1. reaction Ru(C6H6)(chd)* → Ru(chd)* + C6H6* on Ru(10-15), chd: 1,3-cyclohexadiene: rev-vdW-DF2 (remark: this method missed its lab check; an adsorbate's ring lies on the surface, and has nearly left its metal; no saddle, as the path falls straight to the products) peak energy of the proposed reaction pathway with respect to the adsorbed reactant 0.12 eV
2. elementary step SiBrI* + * → SiBr* + I* on C54-TiSi2(111) with Si termination: rev-vdW-DF2 (remark: this method missed its lab check; no saddle, as the path falls straight to the products) peak energy of the proposed reaction pathway with respect to the adsorbed reactant 0.13 eV
3. MoO2I2(ads) → MoO2I(ads) + I(ads) on Mo(321) at a CH3 precoverage of 7.2 nm⁻², 1.11 nm² cell: RPBE//rev-vdW-DF2 (remark: the layer rearranges into a higher form than its reference, and a lower one may exist; the search may have missed a lower arrangement of the layer; no saddle, and the path may rise further) peak energy of the proposed reaction pathway with respect to the adsorbed reactant 0.80 eV, E_a,app along the proposed path (gas-phase reactant as reference) -0.08 eV
4. dissociation of adsorbed O3 to adsorbed O2 and O on Ir(111) with 1.9 preadsorbed acetylacetonate ligands per nm², 1.61 nm² cell, acac: acetylacetonate: rev-vdW-DF2 (remark: this method missed its lab check on clean surfaces' barriers; an adsorbed state may be short-lived; it may split as it lands; no saddle was found on the path) peak energy of the proposed reaction pathway with respect to the adsorbed reactant 0.00 eV
5. AlH(CH3)2* → AlH(CH3)* + CH3* on Br-precovered (8.6 nm⁻²) Al/Sc-terminated Al3Sc(111), 1.16 nm² cell: rev-vdW-DF2 (remark: this method missed its lab check on clean surfaces' barriers; no saddle, and the path may rise further) peak energy of the proposed reaction pathway with respect to the adsorbed reactant 1.76 eV, E_a,app along the proposed path (gas-phase reactant as reference) 0.96 eV
6. SiCl2CH3* → SiClCH3* + Cl* on Si/Ti-terminated Ti5Si3(0001): optB88-vdW//rev-vdW-DF2 (remark: the same calculation in rev-vdW-DF2 missed its lab check; the program warned about an electronic state; no saddle was found on the path) peak energy of the proposed reaction pathway with respect to the adsorbed reactant 0.56 eV
7. reaction Cu(acac)* → Cu* + acac* on Al/Cu-terminated θ-CuAl2(101), acac: acetylacetonate: RPBE//rev-vdW-DF2 (remark: the surface itself rearranges; no saddle, as the path falls straight to the products; the top lies below the separated reactants or products) peak energy of the proposed reaction pathway with respect to the adsorbed reactant -0.03 eV
8. splitting of adsorbed Al(C2H5)2Cp into adsorbed Al(C2H5)2 and adsorbed cyclopentadienyl on Al/Co-terminated CoAl(110): RPBE//rev-vdW-DF2 (remark: an adsorbate's ring lies on the surface, and has nearly left its metal; the program warned about an electronic state; no saddle was found on the path) peak energy of the proposed reaction pathway with respect to the adsorbed reactant 0.26 eV